Computed values

We ran DFT-PBEsol on an α-In2Se3-type monolayer of In2Se2Te (Se-In-Se-In-Te from the bottom) (the polar form is the one with its fourfold metal below, in the reversed form with its fourfold metal above, on the polar form's lattice) (remark: not checked against measurements) and found that its out-of-plane electrostatic potential difference Δφ, vacuum above minus below is 1.392 V.
We ran HSE06-D3(BJ) on r²SCAN+rVV10 geometries on a vertical heterostructure of one PtS₂ monolayer on one polar α-In₂Se₃-type Al₂Te₃ monolayer (PtS₂ (2×2) rotated 30° on the six-coordinate face of the polar monolayer (√3×√3), the latter strained to match and polarized away from the interface) (remark: not checked against measurements) and found that its out-of-plane electrostatic potential difference Δφ, vacuum above minus below is -1.540 V.
We ran rev-vdW-DF2 on a vertical heterostructure of one ZrSe₂ monolayer on one polar α-In₂Se₃-type Al₂Se₃ monolayer (1×1 overlayer on a 1×1 polar substrate strained to fit, tetrahedral side up, substrate P↑ (toward ZrSe₂)) (remark: not checked against measurements; rough, as the gap is nearly or fully closed) and found that its out-of-plane electrostatic potential difference Δφ, vacuum above minus below is 1.279 V.
We ran HSE06-D3(BJ) on r²SCAN+rVV10 geometries on a vertical heterostructure of one SnSe₂ monolayer on one polar α-In₂Se₃-type In₂Te₃ monolayer (SnSe₂ (2×2) rotated 30° on the six-coordinate face of the polar monolayer (√3×√3), the latter strained to match and polarized away from the interface) (remark: not checked against measurements) and found that its out-of-plane electrostatic potential difference Δφ, vacuum above minus below is -1.010 V.